DFT results

PdPtS2 (space group Pmmm) was studied in r²SCAN with spin–orbit coupling (remark: The undoped crystal's own electrons and holes change the coefficient by 10 μV/K or more up to 10¹⁹ per cm³ at 300 K, up to 10²⁰ at 600 K and up to 10²⁰ at 900 K, and the second set's often at heavier doping and lower temperature too. Those values hang on the gap, and on giving electrons and holes the same relaxation time. r2SCAN usually makes a gap too narrow. HSE06 gives these bands a gap of 0.96 eV), where its undoped electrical conductivity over relaxation time at 300 K equals 0.083 ×10¹⁸ per Ω m s, its undoped electrical conductivity over relaxation time at 600 K equals 1.3 ×10¹⁸ per Ω m s and its undoped electrical conductivity over relaxation time at 900 K equals 4.7 ×10¹⁸ per Ω m s.
BaGe3Mg4 (space group No. 123) was studied in HSE06 with spin–orbit coupling, where its undoped electrical conductivity over relaxation time at 300 K equals 16 ×10¹⁸ per Ω m s, its undoped electrical conductivity over relaxation time at 600 K equals 21 ×10¹⁸ per Ω m s and its undoped electrical conductivity over relaxation time at 900 K equals 27 ×10¹⁸ per Ω m s.